DFT results

Q: What does PET-OMat-S (machine-learned potential) give for ordered Cs0.5K1.5AgBi (Pm)?
A: The VRH shear modulus G is 5.56 GPa, the E_Hill is 14.69 GPa, the highest Γ-point phonon frequency of the simulation cell is 154.0 1/cm, the enthalpy of mixing ΔH_mix from the Cmcm end members K2AgBi and Cs2AgBi is 11.32 meV atom⁻¹, the Poisson's ratio νH in the Hill approximation is 0.321 and the aggregate compressional wave velocity VP is 2.139 km/s.